DFT results

## diplatinum silicide (Pt2Si) [I4/mmm], free-standing (112) slab, 1.83 nm thick,, number of atomic layers N = 9
PBEsol on rescaled r2SCAN geometries results
remark: not checked against measurements
excess energy over the bulk crystal (0 K): 0.173 eV/atom
excess energy per nominal surface area (0 K): 1.66 J/m²

## elemental rhodium (Rh) [Fm-3m], free-standing (111) slab, 3.95 nm thick,, number of atomic layers N = 18
RPBE on rescaled r2SCAN geometries results
remark: not checked against measurements
excess energy over the bulk crystal (0 K): 0.079 eV/atom
excess energy per nominal surface area (0 K): 1.78 J/m²

## titanium monoaluminide (TiAl) [P4/mmm], free-standing (111) slab, 1.16 nm thick,, 5-atomic-layer film, indexed in the four-atom cell setting
PBEsol on rescaled r2SCAN geometries results
remark: not checked against measurements
excess energy over the bulk crystal (0 K): 0.325 eV/atom
excess energy per nominal surface area (0 K): 1.90 J/m²

## Pd2Al3 [P-3m1], free-standing (10-10) slab, 1.9 nm thick,, 16-layer slab, Al-terminated on both sides
PBEsol on rescaled r2SCAN geometries results
remark: not checked against measurements
excess energy over the bulk crystal (0 K, surplus atoms referred to Al metal): 0.155 eV/atom
excess energy per nominal surface area (0 K, surplus atoms referred to Al metal): 1.49 J/m²

## CoAl [Pm-3m], free-standing 1.47 nm diameter [111] nanowire, 74 atoms per repeat, as Al37Co37
r2SCAN on rescaled PBEsol geometries results
remark: not checked against measurements
excess energy over the bulk crystal (0 K): 0.492 eV/atom
excess energy per nominal surface area (0 K): 2.58 J/m²

## tantalum disilicide (TaSi2) [P6222], free-standing (0001) slab, 1.09 nm thick,, number of atomic layers N = 5
r2SCAN meta-GGA results
remark: not checked against measurements
excess energy over the bulk crystal (0 K): 0.413 eV/atom
excess energy per nominal surface area (0 K): 2.51 J/m²

## tantalum(III) nitride (TaN) [Fm-3m], free-standing (100) slab, 3.08 nm thick,, number of atomic layers N = 14
RPBE on rescaled r2SCAN geometries results
remark: not checked against measurements; partly reconstructed from the ideal cut
excess energy over the bulk crystal (0 K): -0.015 eV/atom
excess energy per nominal surface area (0 K): -0.33 J/m²

## Al3Ir [P63/mmc], free-standing (11-20) slab, 0.43 nm thick,, number of atomic layers N = 2
PBEsol on rescaled r2SCAN geometries results
remark: not checked against measurements
excess energy over the bulk crystal (0 K): 0.686 eV/atom
excess energy per nominal surface area (0 K): 1.54 J/m²